| formula | symmetry | method | electronic density of states near the Fermi level (within about 0.4 eV) [states/eV per atom] |
|---|---|---|---|
| ordered W₀.₅Mo₀.₅S₂ | Cmmm, No. 65 | DFT (r2SCAN) | 0.579 |